Computed values

When the reaction AsH2* → AsH* + H* (decomposition of an adsorbed fragment; the group's H moves to a surface Si atom that is two bonds from its site, and its As atom bonds to a surface Si atom that is two bonds from its site) at the two atoms of one dimer (Si-AsH2 and Si-H) on Si(001) 2×1 surface without co-adsorbates (A = 2.36 nm² per surface cell) is calculated with transition-state theory on rev-vdW-DF2//r2SCAN+rVV10 (remark: r2SCAN+rVV10 missed its lab check on barriers; a bare dimer is flat rather than buckled in some state; a spin crossing wasn't calculated), the log10 of the rate constant of crossing the barrier in s⁻¹ (400 °C) is 6.6, the log10 of the rate constant of crossing the barrier in s⁻¹ (600 °C) is 8.0, the log10 of the rate constant of crossing the barrier in s⁻¹ (800 °C) is 9.0 and the log10 of the rate constant of crossing the barrier in s⁻¹ (1000 °C) is 9.6.
We ran transition-state theory on r2SCAN+rVV10 on the reaction O-Hf(OMe)3* → O-HfH(OMe)2* + H2C=O (β-hydride elimination; following O-H* + Hf(OMe)4 → O-Hf(OMe)3* + MeOH; the grafted Hf is bonded to one O and one OH of the surface) on α-cristobalite SiO2(101) with 4.9 single silanols per nm² (1.63 nm² cell) (remark: not checked against measurements; the products lie above the transition state; the saddle may be that of another motion) and found that its log10 of the rate constant of crossing the barrier in s⁻¹ (100 °C) is -18.7, its log10 of the rate constant of crossing the barrier in s⁻¹ (200 °C) is -12.0, its log10 of the rate constant of crossing the barrier in s⁻¹ (300 °C) is -7.7 and its log10 of the rate constant of crossing the barrier in s⁻¹ (400 °C) is -4.6.
When the reaction H* + H* → H2(g) (recombinative desorption) at two bonded surface atoms (Si-H and Ge-H) on hydrogen-terminated Si(110) surface (A = 1.25 nm² per surface cell) is calculated with transition-state theory on HSE06-D3(BJ)//r2SCAN+rVV10 with a ωB97M-V cluster correction (remark: r2SCAN+rVV10 missed its lab check on barriers; a higher saddle may lie on the way; other bonds change too; the surface rearranged as it relaxed), the log10 of the rate constant of crossing the barrier in s⁻¹ (400 °C) is -5.6, the log10 of the rate constant of crossing the barrier in s⁻¹ (600 °C) is -1.1, the log10 of the rate constant of crossing the barrier in s⁻¹ (800 °C) is 1.7 and the log10 of the rate constant of crossing the barrier in s⁻¹ (1000 °C) is 3.6.